DFT results

| Formula | Case | Method | Remark | Result |
|---|---|---|---|---|
| dried amorphous SiO2, with strained, exposed Si and 1.4 free OH per nm² | band of the Si-O stretch of OH bonded to Si (mixed with the motion of the slab's own bonds; one mode per cell) at the reacting site before the step O-H* + HfCl4 → O-HfCl3* + HCl, 1.5 nm² cell | r2SCAN+rVV10 | one small patch, and a learned potential made the glass | mean bond distance of the stretching bonds 1.622 Å; Cartesian IFC between the bonded atoms in the bond direction 28.1 eV/Å²; contribution of the assigned motion to the band 63 % |
| otherwise hydrogen-saturated 2×1 silicon (001) surface | band of the antisymmetric B-H stretch of BH2 bonded to two Si (one mode per cell) at the reacting site after the step B2H6(g) → BH3* + BH3(g) (at the two atoms of one dimer (bare Si and bare Si)), 2.4 nm² supercell | r2SCAN+rVV10 | the product may have lower forms | mean bond distance of the stretching bonds 1.198 Å; Cartesian IFC between the bonded atoms in the bond direction 21.1 eV/Å² |